Calculations on a (11-20) film of In4NP3 (about 10 Å thick, with As for the outermost P) with HISS yield a calculated min. direct gap of 1.553 eV.
With DFT (PBEsol), we obtain for the Hf-Ti-Ga compound HfTi₂Ga₂ (P4/mbm) a K_0 of 130 GPa.